According to r2SCAN+rVV10, Sr on Al's site in GaAlSb2 (P-4m2) (an ordered alloy) has a nearest-neighbor Sr-Sb distance (charge state 0) of 3.05 angstrom, a Sr displacement from the ideal lattice site, charge state 0 of 0.99 angstrom, a nearest-neighbor Sr-Sb distance (charge state -1) of 3.10 angstrom and a Sr displacement from the ideal lattice site, charge state -1 of 1.03 angstrom.